monoclinic Na₂ScCrS₄ (#10) was studied in r2SCAN meta-GGA, where its CBM effective mass equals 1.20 m_e.
monoclinic Sr₃ScAl₂O₈ (#15) was studied in r2SCAN meta-GGA, where its CBM effective mass equals 3.90 m_e.
orthorhombic Ca₂ZnO₃ (#71) was studied in r2SCAN meta-GGA, where its CBM effective mass equals 0.39 m_e.
Within r²SCAN+rVV10, orthorhombic KBaI₂Br (#63) is found to have a CBM effective mass of 0.72 m_e.
Within r²SCAN+U, monoclinic Li₄MnFeO₆ (#5) is found to have a CBM effective mass of 5.80 m_e.
Within r²SCAN+rVV10, C10H10F6O (P-1) is found to have a CBM effective mass of 6.80 m_e.
Within r²SCAN+rVV10, monoclinic C₁₂H₁₆N₆O₆ (#14) is found to have a CBM effective mass of 2.90 m_e.
Within r2SCAN meta-GGA, cubic rubidium hexafluorotitanate(IV) is found to have a CBM effective mass of 31.00 m_e.
monoclinic C₁₂H₈O₂N₄ (#12) was studied in r²SCAN+rVV10, where its CBM effective mass equals 4.70 m_e.
Within r²SCAN+rVV10, monoclinic CsTc₃Se₄Br₂ (#14) is found to have a CBM effective mass of 1.60 m_e.
CuZn2AlSe4 (I-42m) was studied in r2SCAN meta-GGA, where its CBM effective mass equals 0.15 m_e.
Within r²SCAN+rVV10, C18H24N2O4Pd (P-1) is found to have a CBM effective mass of 24.00 m_e.
Within r2SCAN meta-GGA, orthorhombic LiYb₂F₇ (#35) is found to have a CBM effective mass of 35.00 m_e.
Na8GeP4 (Fd-3m) was studied in r2SCAN meta-GGA, where its CBM effective mass equals 0.22 m_e.
Within r²SCAN+U+rVV10, trigonal Mg₄NiO₄(OH)₂ (#164) is found to have a CBM effective mass of 4.00 m_e.
AlCr2VS6 (R3) was studied in r2SCAN meta-GGA, where its CBM effective mass equals 3.80 m_e.
Within r²SCAN+rVV10, C10H4F2 (P21/c) is found to have a CBM effective mass of 2.00 m_e.
Within r²SCAN+rVV10, Cs2MgPuBr6 (Fm-3m) is found to have a CBM effective mass of 0.28 m_e.
monoclinic Cs₂HoYSe₄ (#10) was studied in r²SCAN+rVV10, where its CBM effective mass equals 0.47 m_e.
monoclinic BiMnBr₅ (#15) was studied in r²SCAN+U+rVV10, where its CBM effective mass equals 0.35 m_e.
tetragonal La₂InO₂ (#139) was studied in r2SCAN meta-GGA, where its CBM effective mass equals 1.30 m_e.
trigonal Cs₂LiGaCl₆ (#164) was studied in r²SCAN+rVV10, where its CBM effective mass equals 0.94 m_e.
Within r²SCAN+rVV10, Gd2O2BrCl (P4mm) is found to have a CBM effective mass of 3.30 m_e.
Within r²SCAN+rVV10, triclinic C₁₇H₁₄N₄OS (#2) is found to have a CBM effective mass of 3.80 m_e.